First-principles data

WGaI6 [F-43m, no. 216] / PET-MAD-S 1.6 (machine-learned potential) (remark: without LO-TO splitting) / highest phonon wavenumber at q = 0 (without LO–TO splitting) 172 cm-1
Ba2GaSnAs [P2_1/m, no. 11] / PBEsol+D3(BJ) (remark: doubtful: it includes the strain energy of another functional's geometry) / ΔEf -0.82 eV/atom
MgZnPb2P4O16 [C2/m, no. 12] / DFT-HSE06 / computed band gap 2.69 eV
Ge4Se5S [C2/m, no. 12] / DFT-PBEsol / electronic density of states near the Fermi level (within about 0.2 eV) 0.321 states/eV per atom
Sc4AsP3S8Se8 [C2, no. 5] / DFT-PBEsol / CBM effective mass 0.97 m₀
purple plague (AuAl2) [Fm-3m, no. 225], [001], [110] shear strain component = +4.5% / DFT-PBEsol / R(589 nm) 24.87 % / refractive index at 589 nm 2.093 / k at 589 nm 1.256 / refractive index at 193 nm 0.709 / k at 193 nm 1.996
V3Ge [Pm-3n, no. 223], at the lattice parameters of V3Sn / WC / electronic density of states near the Fermi level (within about 0.2 eV) 1.658 states/eV per atom
L12 Ag3In, +2.4% uniaxial strain parallel to [111] / DFT-HSE06 / computed band gap 0.00 eV
β-Li3N, [11-20], [1-100] shear strain component = +1.5% / DFT-HSE06 / CBM effective mass 0.35 m₀
MnNi3Co [I4mm, no. 107] / MACE-MPA-0 (machine-learned potential) / volume 11.5 Å3/atom
ReSTe [F-43m] / PET-OMAD-S (machine-learned potential) / Hill shear modulus 38.39 GPa / isotropic Young's modulus in the Voigt–Reuss–Hill (VRH) scheme 100.1 GPa / elastic constant C11 123.1 GPa / elastic constant C12 66.28 GPa / elastic constant C44 46.94 GPa / νH 0.304
ScNiGa5 [P4/mmm, no. 123] / DFT-PBEsol / elastic constant C33 175.9 GPa / elastic constant C44 39.48 GPa / νH 0.286 / aggregate compressional wave velocity VP 4.874 km s⁻¹ / polycrystalline shear wave velocity 2.669 km s⁻¹ / elastic Debye temperature θD 353.5 K
Cs2CrBr6 [Fm-3m, no. 225], uniaxial [110] strain of +3%, laterally clamped / DFT-HSE06 / computed band gap 0.00 eV
HfZrNb2O8 [Cm, no. 8] / SevenNet-0 (machine-learned potential) / lowest ω_opt(Γ) (< 0 if imaginary) -55.63 cm-1
PbBi2HfO6 [R3, no. 146] / mBJ / CBM effective mass 0.89 m₀
Sn4CdSe2Te3 [R3m, no. 160] / DFT-HSE06 / mass density 6.339 g cm⁻³ / average distance from each atom to its closest neighbor 2.968 angstrom / length of lattice vector a 4.355 angstrom / length of lattice vector c 53.97 angstrom / average Sn-site bond length (6 nearest neighbors) 3.123 angstrom
Ni2SiO4 spinel, pressure: 10 GPa / DFT-HSE06 / computed band gap 4.66 eV
Y4Sb3S [Pmm2, no. 25], under biaxial strain of +1% in the (100) plane / MACE-MPA-0 (machine-learned potential) / ΔE vs. the undeformed cell 1.926 meV/atom / direction-averaged in-plane stress σip (positive for tension) 1.054 GPa
La2SiO5 [C2/c, no. 15] / DFT-PBEsol / hole effective mass (harmonic mean over directions) 2.059 m₀
TaAg8 [I4/mmm, no. 139], under biaxial strain of -1.6% in the (001) plane / DFT-PBEsol / strain along the (001) plane normal 2.553 %
RbMnBiCl6 [P312], on the lattice of CsMnBiCl6 / DFT-PBEsol / largest local magnetic moment (spin contribution) 4.416 Bohr magnetons / E_MAE (easy axis > 0) 0.016 meV/atom / E_MCA/V (easy axis positive) 0.076 MJ/m³ / orbital moment of the most magnetic element 0.004 Bohr magnetons
Co7Au [Fm-3m, no. 225], at the lattice parameters of Co7Cu / PBEsol+SOC / electronic density of states near the Fermi level (within about 0.2 eV) 1.141 states/eV per atom / largest local magnetic moment (spin contribution) 1.613 Bohr magnetons / largest absolute orbital contribution to an atom's magnetic moment 0.066 Bohr magnetons
C4H20B4Br2N2O6 [P-1, no. 2], pressure: 3 GPa / rVV10 (remark: doubtful) / CBM effective mass 8.52 m₀
BaCuSn2 [Cmcm] / GAM / volume 29.4 Å3/atom
Sc5GaN6 [C2/m, no. 12], under biaxial strain of +1% in the (001) plane / PET-MAD-S 1.6 (machine-learned potential) / volume 11.2 Å3/atom
Sn2Te3 [P1, no. 1] / DFT-HSE06 / computed direct gap Eg,dir 0.994 eV
PtPd3Fe4 [I4/mmm, no. 139], moments aligned ferromagnetically / rMS-RPBEl / magnetic moment 1.68 Bohr magnetons per atom
Ti2Cr2CN3 [Cmm2], +1.5% uniaxial strain along [001] / DFT-PBEsol / electronic density of states near the Fermi level (within about 0.4 eV) 0.545 states/eV per atom / largest local magnetic moment (spin contribution) 1.980 Bohr magnetons / ΔE vs. the undeformed cell 3.045 meV/atom / stress along the uniaxial loading direction (positive for tension) 7.350 GPa
Zn3SnSi2O8 [C2/m] / PBEsol+U (remark: doubtful) / hole effective mass (harmonic mean over directions) 4.789 m₀
FePt4Pd4 [I4/mmm, no. 139] / SOGGA / magnetic moment 0.57 Bohr magnetons per atom
beta-cristobalite SiO2 [I-42d, no. 122], under biaxial strain of +2.4% in the (100) plane / GLLB-SC (remark: doubtful) / hole effective mass (harmonic mean over directions) 2.549 m₀
Nb10Si6C [P-31m] / DFT-PBEsol / volume 15.0 Å3/atom